DFT results

HSE06+D3(BJ) run on C8H9NSe [P-1], +1.5% biaxial strain in the (001) plane finished: calculated band gap = 2.90 eV
DFT (PBEsol) run on Pd4InGa5 [Cm] finished: density of states within about 0.2 eV of the Fermi level = 0.289 states/eV per atom
DD-r2SCANH run on NaB6C [Amm2] (remark: doubtful: the k-points may have missed a band edge, or a crossing of bands) finished: calculated band gap = 2.57 eV
DFT (PBEsol) run on Zr3Ni4Si3Ge [Imm2] finished: volume = 14.1 Å³ per atom
AM05 run on Mn3CoPtNi [P4mm] finished: density of states within about 0.2 eV of the Fermi level = 0.657 states/eV per atom, spin polarisation near the Fermi level = 18.68 %, largest spin moment on one atom = 3.569 μB
HSE06 hybrid DFT run on CdMg2ZnS4 [P3m1], P3m1 order with 40% unlike pairs finished: lattice constant a = 4.006 Å, lattice constant c = 13.04 Å, density = 3.249 g/cm³, mean distance to the nearest neighbour = 2.425 Å
r2SCAN meta-GGA run on Ni5CuSb2 [R-3m], R-3m order with 50% unlike pairs finished: density = 9.296 g/cm³, mean distance to the nearest neighbour = 2.450 Å, lattice constant a = 4.117 Å, lattice constant c = 43.84 Å
DFT (PBEsol) run on BaYSe2Cl [P4/mmm] finished: electron effective mass = 0.35 electron masses
r2SCAN meta-GGA run on MgZrPd2 [Cmmm], +1.5% biaxial strain in the (100) plane finished: density of states within about 0.2 eV of the Fermi level = 0.630 states/eV per atom, energy relative to the unstrained cell = 3.366 meV/atom, mean in-plane stress, positive in tension = 1.918 GPa
HSE06 hybrid DFT run on Ti2FeN [P63/mmc] finished: density of states within about 0.2 eV of the Fermi level = 0.246 states/eV per atom, spin polarisation near the Fermi level = 25.91 %, largest spin moment on one atom = 2.337 μB
DFT (PBEsol) run on Li2Ge2Se3 [C2/m] finished: bulk modulus = 26 GPa
r2SCAN meta-GGA run on tetragonal YC2 [I4/mmm], +3.6% shear strain between [100] and [001] finished: mean distance to the nearest neighbour = 1.677 Å, shortest distance from Y to its first shell of neighbours = 2.447 Å, longest distance from Y to its first shell of neighbours = 2.700 Å
r2SCAN meta-GGA run on Ti8Ir [I4/mmm] finished: volume = 16.5 Å³ per atom
SevenNet-l3i5 (machine-learned potential) run on Mg2Y3Ga [P-3m1] (remark: without LO-TO splitting) finished: highest zone-center phonon = 198 cm⁻¹
HSE06 hybrid DFT run on hexagonal close-packed Ru, -1.6% biaxial strain in the (0001) plane finished: density of states within about 0.2 eV of the Fermi level = 0.562 states/eV per atom, mean Fermi velocity = 9.582 10⁵ m/s, mean in-plane stress, positive in tension = -14.11 GPa
PBEsol+DMFT run on NbPtSSe3 [P3m1] finished: largest lasting moment of a d shell in the paramagnet = 0.249 μB, largest instantaneous moment of a d shell = 1.703 μB, mass enhancement of the quasiparticles = 1.170